{"formula": "WReNi₂Ir₂", "sg": "P2₁/m", "xc": "r²SCAN", "cohesive energy [eV/atom]": 6.67, "states at Fermi level [per eV per atom]": 0.60}